gaseous Se(NH2)(NHtBu), name: amido(tert-butylamido)selenium | binary-encounter-Bethe (BEB) theory on Hartree-Fock orbitals with an ωB97M-V threshold (remark: not checked against measurements) | peak position of the electron-impact ionization cross section 74 eV
gaseous CH3CF2CH3, name: 2,2-difluoropropane | binary-encounter-Bethe (BEB) theory on G0W0 levels//ωB97X-D3(BJ) (remark: not checked against measurements) | peak position of the electron-impact ionization cross section 94 eV
gaseous SeMe(tBu), name: (tert-butyl)(methyl)selenium | binary-encounter-Bethe (BEB) theory on Hartree-Fock orbitals with an ωB97M-V threshold (remark: not checked against measurements) | peak position of the electron-impact ionization cross section 70 eV
gaseous InMe(CF3), name: methyl(trifluoromethyl)indium | binary-encounter-Bethe (BEB) theory on G0W0 levels//ωB97X-D3(BJ) (remark: not checked against measurements) | peak position of the electron-impact ionization cross section 94 eV
gaseous SiMe3(SH), name: trimethyl(sulfanyl)silane | binary-encounter-Bethe (BEB) theory on G0W0 levels//ωB97X-D3(BJ) (remark: not checked against measurements) | peak position of the electron-impact ionization cross section 66 eV
gaseous AlMe2(hmds), name: (bis(trimethylsilyl)amido)dimethylaluminium | binary-encounter-Bethe (BEB) theory on G0W0 levels//ωB97X-D3(BJ) (remark: not checked against measurements) | peak position of the electron-impact ionization cross section 68 eV
gaseous iPr-fmd, name: the neutral radical of the N,N'-diisopropylformamidinato ligand | binary-encounter-Bethe (BEB) theory on G0W0 levels//ωB97X-D3(BJ) (remark: not checked against measurements) | peak position of the electron-impact ionization cross section 75 eV
gaseous SnMe2(iPr), name: isopropyldimethyltin | binary-encounter-Bethe (BEB) theory on G0W0 levels//ωB97X-D3(BJ) (remark: not checked against measurements) | peak position of the electron-impact ionization cross section 66 eV
gaseous CFBr2, name: dibromofluoromethyl radical | binary-encounter-Bethe (BEB) theory on G0W0 levels//ωB97X-D3(BJ) (remark: not checked against measurements) | peak position of the electron-impact ionization cross section 72 eV
gaseous SiF(OSiH3), name: fluoro(siloxo)silicon | binary-encounter-Bethe (BEB) theory on G0W0 levels//ωB97X-D3(BJ) (remark: not checked against measurements) | peak position of the electron-impact ionization cross section 78 eV
gaseous Si(OMe)3(StBu), name: (tert-butanethiolato)trimethoxysilane | binary-encounter-Bethe (BEB) theory on G0W0 levels//ωB97X-D3(BJ) (remark: not checked against measurements) | peak position of the electron-impact ionization cross section 76 eV
gaseous GaMe2, name: dimethylgallium | binary-encounter-Bethe (BEB) theory on G0W0 levels//ωB97X-D3(BJ) (remark: not checked against measurements) | peak position of the electron-impact ionization cross section 70 eV
gaseous MgCl(NMe2), name: chloro(dimethylamido)magnesium | binary-encounter-Bethe (BEB) theory on G0W0 levels//ωB97X-D3(BJ) (remark: not checked against measurements) | peak position of the electron-impact ionization cross section 68 eV
gaseous AlH(nPr), name: hydrido(propyl)aluminium | binary-encounter-Bethe (BEB) theory on G0W0 levels//ωB97X-D3(BJ) (remark: not checked against measurements) | peak position of the electron-impact ionization cross section 64 eV
gaseous SePh2, name: diphenylselenium | binary-encounter-Bethe (BEB) theory on Hartree-Fock orbitals with an ωB97M-V threshold (remark: not checked against measurements) | peak position of the electron-impact ionization cross section 71 eV
gaseous Sn(OH)(acac), name: (acetylacetonato)(hydroxo)tin | binary-encounter-Bethe (BEB) theory on G0W0 levels//ωB97X-D3(BJ) (remark: not checked against measurements) | peak position of the electron-impact ionization cross section 78 eV
gaseous MgPh2, name: diphenylmagnesium | binary-encounter-Bethe (BEB) theory on G0W0 levels//ωB97X-D3(BJ) (remark: not checked against measurements) | peak position of the electron-impact ionization cross section 68 eV
gaseous SnCl4(thf), name: tetrachloro(tetrahydrofuran)tin | binary-encounter-Bethe (BEB) theory on G0W0 levels//ωB97X-D3(BJ) (remark: not checked against measurements) | peak position of the electron-impact ionization cross section 71 eV
gaseous GaH2(OiPr), name: dihydrido(isopropoxo)gallium | binary-encounter-Bethe (BEB) theory on G0W0 levels//ωB97X-D3(BJ) (remark: not checked against measurements) | peak position of the electron-impact ionization cross section 78 eV
gaseous GaMe2(dmae), name: (2-dimethylaminoethoxo)dimethylgallium | binary-encounter-Bethe (BEB) theory on G0W0 levels//ωB97X-D3(BJ) (remark: not checked against measurements) | peak position of the electron-impact ionization cross section 77 eV
gaseous BF2I, name: difluoroiodoborane | binary-encounter-Bethe (BEB) theory on G0W0 levels//ωB97X-D3(BJ) (remark: not checked against measurements) | peak position of the electron-impact ionization cross section 76 eV
gaseous SbH2(NHMe), name: dihydrido(methylamido)antimony | binary-encounter-Bethe (BEB) theory on G0W0 levels//ωB97X-D3(BJ) (remark: not checked against measurements) | peak position of the electron-impact ionization cross section 64 eV
gaseous Sn(iPr)(NMe2), name: (dimethylamido)(isopropyl)tin | binary-encounter-Bethe (BEB) theory on G0W0 levels//ωB97X-D3(BJ) (remark: not checked against measurements) | peak position of the electron-impact ionization cross section 67 eV
gaseous AsN, name: arsenic mononitride | binary-encounter-Bethe (BEB) theory on G0W0 levels//ωB97X-D3(BJ) (remark: not checked against measurements) | peak position of the electron-impact ionization cross section 68 eV